DFT results

At the PBEsol on r²SCAN+rVV10 geometries level, a short-circuited TiN(111)/Hf$_{0.5}$Zr$_{0.5}$O$_2$(001)/TiN(111) capacitor with a polar Pca2_1 film and Ti-terminated electrodes (8 cation planes thick, ordered alloy, rock-salt TiN strained to fit the film, abrupt single-domain model, polarization counted from cubic fluorite, with 1/6 O added for each outermost cation at its top interface, polarized away from the top interface) (remark: the same calculation in HSE06 missed its lab check; the film became distorted at an interface) shows a Φ$_n$ (P pointing away from the interface) of 0.65 eV, an electron Schottky barrier height with polarization pointing toward the interface of 0.46 eV, a hole barrier height for polarization directed away from the interface of 3.36 eV and a hole SBH at the interface on the head side of the polarization vector of 3.56 eV.
At the PBEsol on r²SCAN+rVV10 geometries level, a shorted capacitor of tetragonal (P4mm) BaTiO3 (001) between SrO-ended SrRuO3(001) electrodes (17 cation planes thick, ending in TiO2, cubic perovskite SrRuO3 strained to fit the film, abrupt single-domain model, with Hf in place of all the outermost cations at its top interface, polarized away from the top interface) (remark: the same calculation in HSE06 missed its lab check; a band edge may be pinned at the Fermi level) shows a Φ$_n$ (P pointing away from the interface) of 0.72 eV, an electron Schottky barrier height with polarization pointing toward the interface of 0.13 eV, a hole barrier height for polarization directed away from the interface of 1.09 eV and a hole SBH at the interface on the head side of the polarization vector of 1.68 eV.
According to r²SCAN+rVV10, a hexagonal wurtzite Al$_{0.75}$Sc$_{0.25}$N(0001) slab between the Si-terminated (111) surfaces of two CoSi$_2$ electrodes shorted together (8 cation planes thick, ordered alloy with zigzag chains of the rarer cation, fluorite-type CoSi2 strained to fit the film, abrupt single-domain model) (remark: the same calculation in HSE06 missed its lab check; an electrode reconstructed) has a Φ$_n$ (P pointing away from the interface) of 1.44 eV, an electron Schottky barrier height with polarization pointing toward the interface of 1.92 eV, a hole barrier height for polarization directed away from the interface of 2.70 eV and a hole SBH at the interface on the head side of the polarization vector of 2.22 eV.
According to r²SCAN+rVV10, the short-circuited Al/PbZr$_{0.5}$Ti$_{0.5}$O$_3$/Al heterostructure (tetragonal P4mm film, all layers (001)-oriented) (17 cation planes thick, ending in (Zr,Ti)O2, ordered alloy, fcc Al strained to fit the film, abrupt single-domain model) (remark: the same calculation in HSE06 missed its lab check; carriers spilled into the film in r2SCAN+rVV10, so barriers and fields reflect a pinned band edge, not the interface) has a Φ$_n$ (P pointing away from the interface) of -0.24 eV, an electron Schottky barrier height with polarization pointing toward the interface of 0.67 eV, a hole barrier height for polarization directed away from the interface of 3.04 eV and a hole SBH at the interface on the head side of the polarization vector of 2.13 eV.
At the HSE06 band edges on the r²SCAN+rVV10 line-up level, a shorted capacitor of tetragonal (P4mm) PbTiO3 (001) between Pt(001) electrodes (17 cation planes thick, ending in PbO, fcc Pt strained to fit the film, single domain, with Ba in place of all the outermost cations at its top interface, polarized toward the top interface) (remark: this method missed its lab check; carriers spilled into the film in r2SCAN+rVV10, so barriers and fields reflect a pinned band edge, not the interface) shows a Φ$_n$ (P pointing away from the interface) of 1.64 eV, an electron Schottky barrier height with polarization pointing toward the interface of 0.40 eV, a hole barrier height for polarization directed away from the interface of 1.25 eV and a hole SBH at the interface on the head side of the polarization vector of 2.49 eV.
At the LDA on r²SCAN+rVV10 geometries level, a shorted capacitor of tetragonal (P4mm) PbTiO3 (001) between Ru-ended RuAl(001) electrodes (17 cation planes thick, ending in PbO, CsCl-type RuAl strained to fit the film, abrupt single-domain model) (remark: the same calculation in HSE06 missed its lab check; the electrode is strained by up to 8.0%; a band edge may be pinned at the Fermi level) shows a Φ$_n$ (P pointing away from the interface) of 0.28 eV, an electron Schottky barrier height with polarization pointing toward the interface of 0.39 eV, a hole barrier height for polarization directed away from the interface of 1.38 eV and a hole SBH at the interface on the head side of the polarization vector of 1.27 eV.
According to HSE06 band edges on the r²SCAN+rVV10 line-up, the short-circuited Ti/wz-GaN/Ti heterostructure with all layers (0001)-oriented (8 cation planes thick, hcp Ti strained to fit the film, single domain) (remark: this method missed its lab check; an electrode reconstructed; an interface reacted; carriers spilled into the film in r2SCAN+rVV10, so barriers and fields reflect a pinned band edge, not the interface; in GaN, electron barriers came out too high and hole barriers too low) has a Φ$_n$ (P pointing away from the interface) of 0.36 eV, an electron Schottky barrier height with polarization pointing toward the interface of 1.66 eV, a hole barrier height for polarization directed away from the interface of 2.87 eV and a hole SBH at the interface on the head side of the polarization vector of 1.56 eV.
At the RPBE on r²SCAN+rVV10 geometries level, a short-circuited MoSi$_2$(001)/Hf$_{0.5}$Zr$_{0.5}$O$_2$(001)/MoSi$_2$(001) capacitor with a ferroelectric Pca2_1 film and Si-terminated electrodes (8 cation planes thick, ordered alloy, tetragonal MoSi2 strained to fit the film, abrupt single-domain model, polarization counted from cubic fluorite) (remark: the same calculation in HSE06 missed its lab check) shows a Φ$_n$ (P pointing away from the interface) of 1.36 eV, an electron Schottky barrier height with polarization pointing toward the interface of 2.01 eV, a hole barrier height for polarization directed away from the interface of 2.82 eV and a hole SBH at the interface on the head side of the polarization vector of 2.16 eV.
At the HSE06 band edges on the r²SCAN+rVV10 line-up level, a (001)-oriented ferroelectric PbTiO$_3$ film (P4mm) sandwiched between short-circuited TiN(001) electrodes (16 cation planes thick, ending in TiO2 below and PbO above, rock-salt TiN strained to fit the film, abrupt single-domain model, polarized toward the top interface) (remark: this method missed its lab check; the electrode is strained by up to 8.1%; sensitive to the k-mesh; carriers spilled into the film in r2SCAN+rVV10, so barriers and fields reflect a pinned band edge, not the interface) shows a Φ$_n$ (P pointing away from the interface) of 0.42 eV, an electron Schottky barrier height with polarization pointing toward the interface of 0.26 eV, a hole barrier height for polarization directed away from the interface of 2.50 eV and a hole SBH at the interface on the head side of the polarization vector of 2.67 eV.
According to PBEsol on r²SCAN+rVV10 geometries, a short-circuited WN(0001)/HfO$_2$(001)/WN(0001) capacitor with a polar Pca2_1 film and N-terminated electrodes (8 cation planes thick, NiAs-type WN strained to fit the film, abrupt single-domain model, polarization counted from cubic fluorite) (remark: the same calculation in HSE06 missed its lab check; the electrode is strained by up to 6.7%; an electrode reconstructed) has a Φ$_n$ (P pointing away from the interface) of 1.69 eV, an electron Schottky barrier height with polarization pointing toward the interface of 4.08 eV, a hole barrier height for polarization directed away from the interface of 2.81 eV and a hole SBH at the interface on the head side of the polarization vector of 0.42 eV.
At the LDA on r²SCAN+rVV10 geometries level, a SrRuO$_3$/t-PbTiO$_3$ (P4mm)/SrRuO$_3$ (001) junction with SrO-terminated electrodes at zero bias (short circuit) (17 cation planes thick, ending in TiO2, cubic perovskite SrRuO3 strained to fit the film, abrupt single-domain model, with Zr in place of all the outermost cations at its top interface, polarized away from the top interface) (remark: the same calculation in HSE06 missed its lab check; sensitive to spin; carriers spilled into the film in r2SCAN+rVV10, so barriers and fields reflect a pinned band edge, not the interface) shows a Φ$_n$ (P pointing away from the interface) of 0.69 eV, an electron Schottky barrier height with polarization pointing toward the interface of -0.33 eV, a hole barrier height for polarization directed away from the interface of 0.88 eV and a hole SBH at the interface on the head side of the polarization vector of 1.91 eV.
According to PBEsol on r²SCAN+rVV10 geometries, a wurtzite-phase Al$_{0.67}$Sc$_{0.33}$N(0001) layer between two platinum (111) contacts held at the same potential (8 cation planes thick, ordered alloy with zigzag chains of the rarer cation, fcc Pt strained to fit the film, abrupt single-domain model, with 1/3 N added for each outermost cation at its top interface, polarized toward the top interface) (remark: the same calculation in HSE06 missed its lab check) has a Φ$_n$ (P pointing away from the interface) of 1.50 eV, an electron Schottky barrier height with polarization pointing toward the interface of 1.85 eV, a hole barrier height for polarization directed away from the interface of 1.32 eV and a hole SBH at the interface on the head side of the polarization vector of 0.97 eV.
At the LDA on r²SCAN+rVV10 geometries level, a wurtzite-phase AlN(0001) layer between two tungsten (110) contacts held at the same potential (10 cation planes thick, bcc W strained to fit the film, abrupt single-domain model) (remark: the same calculation in HSE06 missed its lab check) shows a Φ$_n$ (P pointing away from the interface) of 1.77 eV, an electron Schottky barrier height with polarization pointing toward the interface of 2.58 eV, a hole barrier height for polarization directed away from the interface of 2.57 eV and a hole SBH at the interface on the head side of the polarization vector of 1.76 eV.
At the HSE06 band edges on the r²SCAN+rVV10 line-up level, a short-circuited W(110)/HfO$_2$(001)/W(110) capacitor with a monoclinic (P21/c) film (8 cation planes thick, clamped to the polar phase's lattice, twofold axis a along the polar phase's long axis, bcc W strained to fit the film, abrupt single-domain model) (remark: this method missed its lab check) shows an electron injection barrier (average of top and bottom contacts) of 1.75 eV and a hole barrier height averaged over both interfaces of 3.98 eV.
At the HSE06 band edges on the r²SCAN+rVV10 line-up level, a wurtzite-phase Al$_{0.67}$Sc$_{0.33}$N(0001) layer between two aluminum (111) contacts held at the same potential (8 cation planes thick, ordered alloy with zigzag chains of the rarer cation, fcc Al strained to fit the film, abrupt single-domain model, with 1/3 N added for each outermost cation at its top interface, polarized toward the top interface) (remark: this method missed its lab check; an electrode reconstructed) shows a Φ$_n$ (P pointing away from the interface) of 1.19 eV, an electron Schottky barrier height with polarization pointing toward the interface of 1.20 eV, a hole barrier height for polarization directed away from the interface of 3.03 eV and a hole SBH at the interface on the head side of the polarization vector of 3.02 eV.
At the PBEsol with a finer k-mesh on r²SCAN+rVV10 geometries level, a hexagonal wurtzite Al$_{0.67}$Sc$_{0.33}$N(0001) slab between the N-terminated (111) surfaces of two NbN electrodes shorted together (8 cation planes thick, ordered alloy with zigzag chains of the rarer cation, rock-salt NbN strained to fit the film, abrupt single-domain model) (remark: the same calculation in HSE06 missed its lab check; the electrode is strained by up to 5.0%; an electrode reconstructed) shows a Φ$_n$ (P pointing away from the interface) of 1.39 eV, an electron Schottky barrier height with polarization pointing toward the interface of 1.27 eV, a hole barrier height for polarization directed away from the interface of 1.46 eV and a hole SBH at the interface on the head side of the polarization vector of 1.57 eV.